orthorhombic B2Ba3FLiNb2O11 (space group Imm2) by DFT-r2SCAN => formation enthalpy -3.07 eV per atom